When Hf5Cd2Sn3B6 (R3m) is calculated with r²SCAN, the net spin moment is 0.00 μB per atom.
We ran r²SCAN on monoclinic YMoC (C2/m) and found that its net spin moment is 0.00 μB per atom.
We ran GGA-PBE on LaTiNb8 (P4/nmm) and found that its net spin moment is 0.00 μB per atom.
When cubic PtGaAl (F-43m) is calculated with r²SCAN, the net spin moment is 0.00 μB per atom.
We ran r²SCAN on hexagonal Pd<sub>6</sub>SiSb<sub>2</sub> (P-62m) and found that its net spin moment is 0.00 μB per atom.
When cubic SmMgNi<sub>4</sub> (F-43m) is calculated with r²SCAN (remark: 4f moments left out), the net spin moment is 0.11 μB per atom.
When CsCaAl4Ge4 (P4/mmm) is calculated with GGA-PBE, the net spin moment is 0.00 μB per atom.
When monoclinic BaCCl (C2/m) is calculated with vdW-DF-cx, the net spin moment is 0.00 μB per atom.
We ran r²SCAN on hexagonal Li<sub>4</sub>PtIn (P6/mmm) and found that its net spin moment is 0.00 μB per atom.
When trigonal DyAl<sub>2</sub>Si<sub>2</sub> (P-3m1) is calculated with r²SCAN (remark: 4f moments left out), the net spin moment is 0.00 μB per atom.
When tetragonal PaNiGa<sub>5</sub> (P4/mmm) is calculated with r²SCAN, the net spin moment is 0.00 μB per atom.
We ran r²SCAN on hexagonal LaPd<sub>2</sub>Al<sub>3</sub> (P6/mmm) and found that its net spin moment is 0.00 μB per atom.
When triclinic Pb(AsF<sub>6</sub>)F<sub>3</sub> (P-1) is calculated with optB86b-vdW, the net spin moment is 0.00 μB per atom.
We ran r2SCAN+rVV10 on zinc-blende GaAs (F-43m) and found that its net spin moment is 0.00 μB per atom.
We ran r²SCAN on monoclinic Gd<sub>2</sub>O<sub>2</sub>(OH)Cl (Pm) and found that its net spin moment is 0.00 μB per atom.
We ran r2SCAN+rVV10 on TlLuO2Cl2 (P21/m) and found that its net spin moment is 0.00 μB per atom.
We ran GGA-PBE on tetragonal BaZnSi (P4/nmm) and found that its net spin moment is 0.00 μB per atom.
We ran r2SCAN+rVV10 on cubic BaP (Fm-3m) and found that its net spin moment is 0.49 μB per atom.
We ran r²SCAN on tetragonal LuNiGa<sub>5</sub> (P4/mmm) and found that its net spin moment is 0.00 μB per atom.
We ran r²SCAN on orthorhombic NdMgNi<sub>2</sub> (Pmma) (remark: 4f moments left out) and found that its net spin moment is 0.00 μB per atom.
When ThCr2Si2-type PrCo2Si2 is calculated with r²SCAN (remark: 4f moments left out), the net spin moment is 0.00 μB per atom.
When CsZr2As3 (P-3m1) is calculated with r²SCAN, the net spin moment is 0.00 μB per atom.
We ran GGA-PBE on CsLi4Pt8 (P-6m2) and found that its net spin moment is 0.00 μB per atom.
We ran r²SCAN on rhombohedral CuZnF<sub>3</sub> (R-3c) and found that its net spin moment is 0.00 μB per atom.
When cubic KNaSiH<sub>6</sub> (F-43m) is calculated with r²SCAN, the net spin moment is 0.00 μB per atom.
We ran r2SCAN+rVV10 on cubic AcIn (Pm-3m) and found that its net spin moment is 0.00 μB per atom.
When trigonal CsTi<sub>3</sub>S<sub>6</sub> (P-31m) is calculated with GGA-PBE, the net spin moment is 0.00 μB per atom.
When tetragonal ScNiC<sub>2</sub> (P4/nmm) is calculated with r²SCAN, the net spin moment is 0.00 μB per atom.
We ran r²SCAN on tetragonal TbZrNi<sub>2</sub>Bi<sub>2</sub> (P-4m2) (remark: 4f moments left out) and found that its net spin moment is 0.00 μB per atom.
When hexagonal BaAgGe (P6<sub>3</sub>/mmc) is calculated with r²SCAN, the net spin moment is 0.00 μB per atom.
We ran r²SCAN on half-Heusler ErNiSb (remark: 4f moments left out) and found that its net spin moment is 0.00 μB per atom.
When hexagonal ordered Hg<sub>0.5</sub>Zn<sub>0.5</sub>O (P6<sub>3</sub>/mmc) is calculated with r2SCAN+rVV10, the net spin moment is 0.00 μB per atom.